{"compound": "orthorhombic ordered Sn0.25Ge0.75", "space_group": "Pmm2", "system": "(110) slab, slab thickness 7.1 Å, H-passivated", "method": "r2SCAN+SOC", "remark": "doubtful: it includes the strain energy of another functional's geometry", "E_surf with the bulk solid and H2 molecules as reference states [J/m2]": 0.450}
{"compound": "monoclinic GeSi2", "space_group": "P21/m", "system": "(100) slab, slab thickness 11.0 Å, H-passivated", "method": "SevenNet-0 (machine-learned potential)", "E_surf with the bulk solid and H2 molecules as reference states [J/m2]": 0.467}